Calculated properties

We ran r²SCAN on Pt3 Rh1 (I4/mmm, No. 139) and found that its compression modulus is 253 GPa.